Computed values

BaMg2Pt (Cmcm)
functional: r2SCAN+rVV10
net magnetic moment: 0.00 μB per atom

NaPSr (P-62m, hexagonal)
functional: DFT (r2SCAN)
net magnetic moment: 0.00 μB per atom

HfLi4O6Ti (C2, monoclinic)
functional: r2SCAN+U
net magnetic moment: 0.00 μB per atom

Hg2O7Sb2 pyrochlore
functional: SCAN
net magnetic moment: 0.00 μB per atom

Fe4MoSb4 (I4/m, tetragonal)
functional: DFT (r2SCAN)
net magnetic moment: 0.00 μB per atom

BiSbTe4 (P2/m, monoclinic)
functional: r2SCAN+rVV10
net magnetic moment: 0.00 μB per atom

As2Ir4Si3Te3 (C2, monoclinic)
functional: r2SCAN+rVV10
net magnetic moment: 0.00 μB per atom

Te2TiV (P-3m1, trigonal)
functional: r2SCAN+rVV10
net magnetic moment: 0.00 μB per atom

FeSn4 (P4/mmm, tetragonal)
functional: DFT (r2SCAN)
net magnetic moment: 0.00 μB per atom

Ba40Bi16O15Ru (I4mm, tetragonal)
functional: r2SCAN+rVV10
net magnetic moment: 0.00 μB per atom

O4Ti3 (I4/mmm, tetragonal)
functional: DFT (r2SCAN)
net magnetic moment: 0.00 μB per atom

BS2Ta2 (R-3m, rhombohedral)
functional: r2SCAN+rVV10
net magnetic moment: 0.00 μB per atom

hexagonal PRuZr
functional: DFT (r2SCAN)
net magnetic moment: 0.00 μB per atom

Si2W (C2/m, monoclinic)
functional: DFT (r2SCAN)
net magnetic moment: 0.00 μB per atom

Ag4CrSn3Te8 (R-3m, rhombohedral)
functional: DFT (r2SCAN)
net magnetic moment: 0.20 μB per atom

Al2Fe9SiZr6 (P63/mcm, hexagonal)
functional: DFT (r2SCAN)
net magnetic moment: 0.00 μB per atom